formula & space group & system & theory & result \\
\hline
K3In3Si20 & Pm-3n & - & r2SCAN meta-GGA & volume 22.7 A^3/atom \\
cesium metaphosphate & P$\bar{4}$2$_1$c & temperature: 300 & Boltzmann equation in r2SCAN & average frequency-normalised phonon linewidth at room temperature (Boltzmann transport, r2SCAN) 8.90 % \\
Mg$_2$Ga$_2$(CN$_2$)$_5$ & P$\bar{1}$ & - & r2SCANh & volume 12.3 A^3/atom \\
Ω-U$_2$Mo & - & - & r2SCAN+rVV10 & rigidity modulus 88 GPa; Young's modulus of elasticity 230 GPa \\
FeHfTe & F-43m & - & Meep, on r2SCAN with the gap of HSE06 & wire grid polarizer contrast ratio at 365 nm 51.4 dB; wire-grid polarizer transmittance at 365 nm 52 % \\
BeGe$_4$O$_9$ & Pm & - & HSE06 hybrid DFT & volume 9.2 A^3/atom \\
Cs$_2$NaAs$_3$O$_9$ & P2$_1$3 & - & r2SCAN meta-GGA & ΔH$_f$ -1.64 eV/atom \\
SrCuSi & P6$_3$/mmc & - & r2SCAN meta-GGA & electrical resistivity of a square nanowire 8 nm wide at room temperature (r2SCAN) 23.6 μΩ·cm \\
Rb$_2$Te$_2$ & P6$_3$/mmc & - & r2SCAN+rVV10 with independent particles and HSE06's gap & polarization-dependent absorption edge shift 0.38 eV; independent-particle electronic dielectric constant 4.47; theoretical maximum solar cell efficiency for a film 500 nm thick 28.0 %; absorption coefficient at 589 nm 3.02 per μm \\
RbTlZnSiTe$_4$ & C2/c & - & HSE06 hybrid DFT & volume 37.3 A^3/atom \\
Sr$_2$Ni$_2$Cu & P$\bar{3}$m1 & - & r2SCAN meta-GGA & volume 25.7 A^3/atom \\
TaNb$_6$Al(211) slab & Pmm2 & - & r2SCAN meta-GGA & surface energy 2.43 J/m^2 \\